First-principles data

Task: estimate the r2SCAN+SOC result for an Al-on-Mo substitution (Al_Mo) in trigonal MoP [P3m1] (1 out of 18) (remark: doubtful: it includes the strain energy of another functional's geometry).
Answer: substitutional energy 2.38 eV

Task: estimate the DFT-PBEsol result for an Au-on-Pd substitution (Au_Pd) in cubic Pd3In7 [Im-3m] (1 out of 12) (remark: doubtful).
Answer: substitutional energy 0.71 eV

Task: estimate the DFT-r2SCAN result for the (11-20) face of trigonal MnFeCoNi [P3m1] (4.9 Å thin film).
Answer: magnetization M 2.41 μB per atom

Task: estimate the DFT (LDA) result for the (0001) face of hexagonal Pt3In [P6_3/mmc] (6.9 Å thin film) (remark: doubtful: it includes the strain energy of another functional's geometry).
Answer: surface formation energy 1.74 J/m2

Task: estimate the r2SCAN+rVV10 result for tetragonal Ni4Cu3Zn [I4/mmm] (remark: doubtful).
Answer: average DOS within approximately ±0.2 eV of the Fermi level 1.183 states/eV per atom

Task: estimate the GW (G0W0@r2SCAN) result for the (001) face of monoclinic BaTiO3 [P2_1/m] (6.3 Å thin film) (remark: doubtful).
Answer: calculated Eg^dir 6.442 eV
Experimentally, bulk BaTiO3 (P4mm) has a smallest direct gap of 3.05 eV (298 K, optical absorption).

Task: estimate the DFT-r2SCAN result for triclinic La4Y3AlO12 [P-1].
Answer: formation energy per atom -3.73 eV atom⁻¹

Task: estimate the DFT-PBEsol result for a Sc-on-Ir substitution (Sc_Ir) in D019 WIr3 [P6_3/mmc] (1 out of 18).
Answer: average DOS within approximately ±0.4 eV of the Fermi level 0.607 states/eV per atom

Q: What does PBEsol+DMFT give for a neutral N vacancy in Mn2AuN [R-3m] (28-atom cell)?
A: The highest long-lived on-site d-electron moment in the paramagnetic (PM) phase is 3.950 Bohr magnetons and the highest instantaneous on-site magnetic moment of the d electrons is 4.066 Bohr magnetons.

Task: estimate the DFT-HSE06 result for the (010) surface of Sn5Se4 [P21/c] (11.4 Å film).
Answer: calculated Eg^dir 0.474 eV

Q: What does DFT-PBEsol give for NaHf2VF11 [C2/m]?
A: The largest local magnetic moment (spin contribution) is 2.336 Bohr magnetons.

Task: estimate the PET-OMAD-S (machine-learned potential) result for Mg2CdN2 [I4/mmm].
Answer: bulk modulus 111 GPa

Task: estimate the DFT-PBEsol result for the (010) surface of BaSrCrO4 [P21/m] (11.5 Å film).
Answer: electron affinity (EA) 2.54 eV

Task: estimate the DFT-PBEsol result for hexagonal Rb3OI [P6_3/mmc].
Answer: calculated Eg^dir 1.028 eV

Q: What does DFT (LDA) give for tetragonal MgSc2Ge2 [P4/mbm]?
A: The average DOS within approximately ±0.2 eV of the Fermi level is 0.340 states/eV per atom.

Task: estimate the PET-OMat-S (machine-learned potential) result for monoclinic Rb4Al2InGa3 [Cm].
Answer: vt (polycrystal) 1.836 km s⁻¹ and θD from elastic constants 188.8 K

Task: estimate the DFT-r2SCAN result for a Sb-on-Ge substitution (Sb_Ge) in hexagonal Hf4GeC2Bi [P-6m2] (1 out of 4).
Answer: cell parameter a 3.377 Å, c 13.91 Å, mean dopant-site bond length (CN = 6) 2.923 Å and volume change per atom 1.163 %

Task: estimate the HSE12 result for the (0001) face of rhombohedral Au2Cu3 [R-3m] (3.6 Å thin film) (remark: doubtful: it includes the strain energy of another functional's geometry).
Answer: surface formation energy 1.28 J/m2
As measured, Cu0.6Au0.4 (alloy) has a mean surface energy of 0.93 J/m² (1123 K).

Q: What does rVV10 give for an As-on-P substitution (As_P) in monoclinic CrPS4 [C2/m] (1 out of 6)?
A: The cell spin magnetic moment is 18 Bohr magnetons and the largest local magnetic moment (spin contribution) is 2.719 Bohr magnetons.

Q: What does DFT-r2SCAN give for the (11-20) face of hexagonal CoNi5 [P-6m2] (6.1 Å thin film)?
A: The average DOS within approximately ±0.2 eV of the Fermi level is 1.009 states/eV per atom, the spin polarization ratio near the Fermi energy is -75.99 % and the largest local magnetic moment (spin contribution) is 2.170 Bohr magnetons.

Task: estimate the r2SCAN+rVV10 result for the (10-11) surface of Ni3Si4 [R-3m] (9.3 Å film) (remark: doubtful: it includes the strain energy of another functional's geometry).
Answer: surface formation energy 1.77 J/m2

Q: What does DFT-r2SCAN give for a neutral N interstitial in CaLa2CSn [P4/mmm] (30-atom cell)?
A: The maximum host-atom displacement Δr_max is 0.124 Å.

Task: estimate the DFT-r2SCAN result for rhombohedral Nb2Mo3 [R-3m].
Answer: average DOS within approximately ±0.2 eV of the Fermi level 0.533 states/eV per atom

Q: What does MS0 give for cubic Sc6MgZnO2 [Fm-3m]?
A: The formation energy per atom is -1.36 eV atom⁻¹.